DFT results

DFT-r2SCAN run on HfPt6Sn in P4/mmm finished: enthalpy of formation = -0.8 eV/atom
DFT-r2SCAN run on TaW3 in Cmcm, dilute Cu impurity finished: solution energy of Cu relative to its pure element = 1.74 eV, heat of solution of copper at its solubility limit = 1.74 eV, Cu impurity relaxation volume Ω_rel = -2.3 Å³, excess of the dissolution enthalpy at saturation over its element-referenced value = 0.00 eV
DFT-r2SCAN run on HfZr3Sn4O12 in Pc finished: V/N = 15 Å3/atom
DFT-r2SCAN run on NbMo3Co4Si4 in C2 finished: bulk modulus B0 = 256 GPa
DFT-r2SCAN run on HfSnO4 in Pmma finished: shear modulus G = 103 GPa, elastic modulus (E) = 266 GPa
DFT-r2SCAN run on Ni3Se4S2 in Pnnm finished: shear modulus G = 52 GPa, elastic modulus (E) = 129 GPa
DFT-r2SCAN run on Ir3Cu2Ga7 in R3m, non-spin-polarized finished: V/N = 15 Å3/atom
DFT-r2SCAN run on CaAl3 in Cmcm, (132)-oriented surface finished: E_vac − EF = 3.5 eV
DFT-HSE06 run on Ba3Sc2Te2O12 in P-6m2 finished: computed minimum vertical gap between the valence and conduction bands = 3.92 eV
DFT-r2SCAN run on KGa2Mo6N9 in P-6c2 finished: bulk modulus B0 = 172 GPa
the study of adsorption in BEEF-vdW (on RPBE's structures) run on Ge3Ru2O10 in Cmmm, (100)-oriented surface, slab: large finished: standard deviation of the hydrogen adsorption energy over the BEEF-vdW ensemble = 0.13 eV, BEEF-vdW uncertainty in the adsorption energy of OH = 0.24 eV, Bayesian error estimate (BEEF-vdW) for the difference in hydrogen and OH adsorption energies = 0.30 eV
DFT-r2SCAN run on Hf2Ni3Pd3 in P3m1 finished: crystal density = 12.38 g/cm³, E_compound − E_competing phases = 48 meV/atom, cohesive energy per atom = 5.52 eV/atom, Fermi-level density of states = 0.15 per eV per atom